Calculated properties

beta-Cs2I4O11, Ho_{Cs} center, on the 4e position, fractional coordinates 0.37, 0.25, 0.43 / r2SCAN with HSE06 band edges (remark: further charges may be stable; 4f levels left out) / (0/2+) transition level above the valence band 2.41 eV / (0/2+) transition level below the conduction band 1.92 eV
SrHfO3 (space group Pnma), Co on Hf's site / r2SCAN with HSE06 band edges / (2+/3+) triple donor level above the valence band 0.00 eV / (2+/3+) triple donor level below the conduction band 5.85 eV / (+/2+) double donor level above the valence band 0.72 eV / (+/2+) double donor level below the conduction band 5.13 eV / (0/+) donor level above the valence band 1.15 eV / (0/+) donor level below the conduction band 4.71 eV
barium indium tantalate (Ba2InTaO6) (space group Fm-3m), In_{Ba} center / DFT-HSE06 (remark: further charges may be stable) / (−/+) transition level above the valence band 2.40 eV / (−/+) transition level below the conduction band 3.48 eV / (3−/−) transition level above the valence band 5.15 eV / (3−/−) transition level below the conduction band 0.73 eV
BeSeO3·H2O (space group P212121), Li_{Be} center / DFT-HSE06 / (0/+) donor level above the valence band 0.91 eV / (0/+) donor level below the conduction band 5.67 eV / (−/0) acceptor level above the valence band 1.05 eV / (−/0) acceptor level below the conduction band 5.53 eV
A-lanthanum(III) oxide, Au_{La} center / r2SCAN with HSE06 band edges (remark: further charges may be stable) / (2+/3+) triple donor level above the valence band 0.73 eV / (2+/3+) triple donor level below the conduction band 4.56 eV / (0/2+) transition level above the valence band 1.17 eV / (0/2+) transition level below the conduction band 4.12 eV / (2−/0) transition level above the valence band 2.27 eV / (2−/0) transition level below the conduction band 3.02 eV
La4N2Se3 (space group C2/c), Se on N's site / DD-RSH-CAM / (0/+) donor level above the valence band 2.56 eV / (0/+) donor level below the conduction band 0.04 eV
4H-SiC (space group P63mc), interstitial N next to interstitial N / DFT-r2SCAN / (2−/0) transition level above the valence band 2.31 eV
palladium(IV) fluoride (PdF4) (space group Fdd2), F_{i} center / r2SCAN with HSE06 band edges / (0/+) donor level above the valence band 1.01 eV / (0/+) donor level below the conduction band 1.97 eV / (−/0) acceptor level above the valence band 2.36 eV / (−/0) acceptor level below the conduction band 0.62 eV
α-aluminium oxide (space group R-3c), Ga_{Al}–Ti_{Al} / DFT-r2SCAN / (0/+) donor level above the valence band 3.63 eV / (−/0) acceptor level above the valence band 5.53 eV / (3−/−) transition level above the valence band 6.95 eV
alpha-strontium carbodiimide, O_{N} center, direct coordinates 0.42 0.25 0.32, Wyckoff symbol 4c / r2SCAN with HSE06 band edges / (0/+) donor level above the valence band 3.10 eV / (0/+) donor level below the conduction band 1.74 eV / (−/0) acceptor level above the valence band 3.30 eV / (−/0) acceptor level below the conduction band 1.54 eV
Ca2PdO4 (space group Pbam), Pd on Ca's site / DFT-HSE06 (remark: further charges may be stable) / (0/+) donor level above the valence band 1.31 eV / (0/+) donor level below the conduction band 1.13 eV
SrBi2O6 (space group P-31m), Cr on Bi's site / r2SCAN with HSE06 band edges / (0/+) donor level above the valence band 1.59 eV / (0/+) donor level below the conduction band 1.18 eV / (−/0) acceptor level above the valence band 2.64 eV / (−/0) acceptor level below the conduction band 0.13 eV